{"formula": "Ti4SiN2", "sg": "Cmcm", "xc": "r2SCAN", "lattice constant a [angstrom]": 3.149, "lattice parameter b [angstrom]": 10.13, "unit cell dimension c [angstrom]": 10.61, "theoretical density [g cm⁻³]": 4.861, "mean NN distance [angstrom]": 2.137, "mean nearest-neighbour (NN) distance of nitrogen for a coordination number of 6 [angstrom]": 2.113}
{"formula": "LiCdInSe3", "sg": "P1", "xc": "HSE06", "bulk modulus B [GPa]": 37}
{"formula": "monoclinic Co4Ni8Cu", "sg": "C2/m", "xc": "EAM (force field)", "Hill-averaged shear modulus GH [GPa]": 77.26, "Hill Young's modulus EH [GPa]": 202.2, "ν_VRH": 0.308, "polycrystalline longitudinal sound velocity [km/s]": 5.601, "transverse sound velocity vt of the polycrystalline aggregate [km/s]": 2.947, "θD from elastic constants [K]": 440.6}
{"formula": "tetragonal Pt2AuCu9", "sg": "P4/mmm", "case": "neutral Pt monovacancy, 48-atom host supercell", "xc": "HSE06", "density of states N(E) averaged over approximately EF ± 0.4 eV [states/eV per atom]": 0.209}
{"formula": "rhombohedral Nb3MoS7Se", "sg": "R3m", "case": "neutral S monovacancy (site 1 of 7), 36-atom host supercell", "xc": "r²SCAN+rVV10", "mean outward relaxation of the nearest neighbours around the defect [angstrom]": 0.080, "maximum displacement of a host atom from its unrelaxed position [angstrom]": 0.200}
{"formula": "trigonal B3P2Sb", "sg": "P3m1", "case": "S replacing P (site 4 of 4), 1 in every 16 substituted", "xc": "r2SCAN", "lattice constant a [angstrom]": 3.395, "unit cell dimension c [angstrom]": 16.57, "average distance from the impurity site to the 4 nearest atoms [angstrom]": 2.113, "relative change in volume per atom [%]": 0.184}
{"formula": "BaPd2Au", "sg": "R-3m", "xc": "LDA", "heat of formation [eV atom⁻¹]": -0.51}
{"formula": "monoclinic Sc5CO5", "sg": "C2/m", "xc": "MACE-MPA-0 (machine-learned potential)", "lowest zone-center optical phonon frequency (negative if imaginary) [cm⁻¹]": 130.6}
{"formula": "triclinic SrMg11Ni", "sg": "P-1", "case": "neutral interstitial Ni, 26-atom host supercell", "xc": "HSEsol", "density of states N(E) averaged over approximately EF ± 0.4 eV [states/eV per atom]": 0.401}
{"formula": "tetragonal NbNi2Al5(100) slab", "sg": "I4/mmm", "case": "film 5.9 angstroms in thickness", "xc": "EV93", "calculated bandgap energy [eV]": 0.00}
{"formula": "Mo3VSe7Te", "sg": "Cm", "xc": "HSE06+D3(BJ)", "remark": "doubtful: it includes the strain energy of another functional's geometry", "heat of formation [eV atom⁻¹]": -0.65}
{"formula": "rock salt titanium(IV) carbide", "sg": "Fm-3m", "case": "Mg replacing Ti, 1 in every 27 substituted", "xc": "HSE06", "density of states N(E) averaged over approximately EF ± 0.4 eV [states/eV per atom]": 0.144}